MnSbTe [P21/c] was studied in r2SCAN+rVV10, where its m(Mn) equals 4.07 μ_B and its m(Sb) equals -0.14 μ_B. UMnCsTe3 [Cmcm] was studied in r2SCAN+rVV10, where its m(Mn) equals 4.25 μ_B and its m(U) equals -2.59 μ_B. Within r²SCAN, FeV5 [Cmmm] is found to have a m(Fe) of -1.19 μ_B. YLa3Sb2 [Ibam] was studied in r2SCAN+rVV10, where its m(Y) equals -0.06 μ_B. Within r²SCAN, CuFe4Nb [F-43m] is found to have a m(Nb) of -1.02 μ_B and a m(Fe) of 2.35 μ_B. Bi2RuZr3Y3 [P-62m] was studied in r2SCAN+rVV10, where its m(Y) equals 0.14 μ_B, its m(Zr) equals 0.27 μ_B and its m(Ru) equals 0.29 μ_B. MnCo5S8 [F-43m] was studied in r²SCAN, where its m(Mn) equals 3.81 μ_B. Within r²SCAN, AuCoTe2 [R-3m] is found to have a m(Co) of 0.10 μ_B. Within r2SCAN+rVV10, Np3BiK4S8 [R-3m] is found to have a m(Np) of 3.67 μ_B. CrNiTe3 [R-3] was studied in r²SCAN, where its m(Ni) equals 0.85 μ_B, its m(Cr) equals 3.28 μ_B and its m(Te) equals -0.07 μ_B. Zn-kapellasite (Cu3ZnO6H6Cl2) was studied in r2SCAN+U+rVV10, where its m(Cu) equals 0.73 μ_B and its m(O) equals 0.06 μ_B. UMg2K3S6 [C2/m] was studied in r²SCAN, where its m(U) equals 1.21 μ_B. NbCs2Br6 [Fm-3m] was studied in r2SCAN+rVV10, where its m(Nb) equals 0.70 μ_B. Within r2SCAN+rVV10, GdAgRb2Cl6 [Fm-3m] is found to have a m(Gd) of 6.93 μ_B. Within r²SCAN, Ti2N [P-3m1] is found to have a m(Ti) of 0.11 μ_B. Within r2SCAN+U, VTiSrO5 [C2/c] is found to have a m(Ti) of 0.06 μ_B and a m(V) of 0.70 μ_B.